{"compound": "Ti2GaAl", "space_group": "Pmmm, No. 47", "method": "PBE", "bulk modulus B_0 [GPa]": 116}